a-InGaZnO<sub>4</sub> model prepared by cooling at 3 K/ps, O atom (bonded to 1 In and 2 Zn; 3.72 Å from the defect) at interstitial H (charge -1; as a hydroxyl; nearest metals Zn at 2.2 Å, In at 2.6 Å, Ga at 2.6 Å, In at 2.7 Å and In at 2.8 Å)
functional: HSE06 on r²SCAN geometries
remark: such values missed their lab check; a learned potential made the glass; metals trap two of the electrons, and in HSE06 such forms are almost never as stable as charge +1; includes a lasting rearrangement of the glass
NQCC C_Q for ¹⁷O: -4.83 MHz